Sc$_3$Ti$_3$P$_2$As$_3$Sb in #8; HSE12s; density of states within about 0.4 eV of the Fermi energy: 0.342 states/eV per atom
Ru$_2$BC in #187; vdW-DF-cx; density of states within about 0.4 eV of the Fermi energy: 0.388 states/eV per atom
intermetallic Co$_2$Ag$_2$CuRu in #12; HSEsol; density of states within about 0.4 eV of the Fermi energy: 0.352 states/eV per atom; degree of spin polarisation around E$_F$: -29.75 %; maximum atom-resolved spin moment: 2.260 Bohr magnetons
AgPSe in #62, +1.6% isotropic strain within the (001) plane; r²SCAN+D3(BJ); density of states within about 0.4 eV of the Fermi energy: 0.135 states/eV per atom
manganese nickel arsenide MnNi$_2$As in #123; SOGGA11; density of states within about 0.4 eV of the Fermi energy: 0.781 states/eV per atom; maximum atom-resolved spin moment: 2.996 Bohr magnetons
hafnium telluride Hf$_2$Te in #12, +2% isotropic strain within the (001) plane; r2SCAN; density of states within about 0.4 eV of the Fermi energy: 0.662 states/eV per atom; elastic strain energy: 9.487 meV/atom; mean in-plane stress (negative in compression): 3.051 GPa
tantalum(IV) sulfide (TaS$_2$) in #14; PBEsol; density of states within about 0.4 eV of the Fermi energy: 0.469 states/eV per atom
palladium aluminum germanide Pd$_2$AlGe in #14; r²SCAN+SOC; density of states within about 0.4 eV of the Fermi energy: 0.250 states/eV per atom
zirconium titanium iron arsenide Zr$_2$Ti$_2$Fe$_2$As$_3$ in #38; HSE06; density of states within about 0.4 eV of the Fermi energy: 0.602 states/eV per atom
SrCaCoMoO$_6$ in #82; GAM; density of states within about 0.4 eV of the Fermi energy: 0.316 states/eV per atom; degree of spin polarisation around E$_F$: -99.41 %; maximum atom-resolved spin moment: 2.637 Bohr magnetons
NiAgB2Cl8 in P-3m1; PBEsol+SOC (remark: doubtful: the average over energy may be far from the value at the Fermi level itself, and can even change the other way); density of states within about 0.4 eV of the Fermi energy: 0.257 states/eV per atom
Si$_5$S$_6$ in #12; HSE06; density of states within about 0.4 eV of the Fermi energy: 0.238 states/eV per atom
La4Bi3Te in P2/c; rVV10; density of states within about 0.4 eV of the Fermi energy: 0.389 states/eV per atom
intermetallic Nb$_5$Ir$_7$ in #25, under uniaxial strain of -2.4% in the [010] direction; r2SCAN; density of states within about 0.4 eV of the Fermi energy: 0.772 states/eV per atom; elastic strain energy: 10.63 meV/atom; axial stress under uniaxial loading (tensile positive): -9.363 GPa
NbWSe2Te2 in P3m1, +1% biaxial strain in the (0001) plane; r2SCAN (remark: doubtful: the average over energy may be far from the value at the Fermi level itself, and can even change the other way); density of states within about 0.4 eV of the Fermi energy: 0.436 states/eV per atom
intermetallic ZrNb$_2$Mn$_3$ in #139; BEEF-vdW; density of states within about 0.4 eV of the Fermi energy: 0.780 states/eV per atom; degree of spin polarisation around E$_F$: -7.47 %; maximum atom-resolved spin moment: 0.122 Bohr magnetons